First-principles data

crystal, symmetry, system, theory, result
zinc-blende CdTe, -, "Zr atom occupying a Cd lattice site (Zr_{Cd}), charge +2, atom: Cd with 4 Te at 2.81 to 2.98 Å, 4.7 Å from the defect", r2SCAN, Bader charge of Cd (ground state) 0.60 e; change in the Bader charge of Cd (from the perfect crystal) 0.00 e
HfN, No. 225, "Cd diffusion via vacancies, occupying the N lattice site, associated with a missing N atom", r2SCAN, Bader charge of Cd (at the transition state) -1.03 e; magnetic moment of Cd (at the transition state) 0 μB; relaxation volume (at the transition state) 24.9 Å³; shortest Cd-N distance (at the transition state) 2.11 Å; shortest Cd-Hf distance (at the transition state) 2.50 Å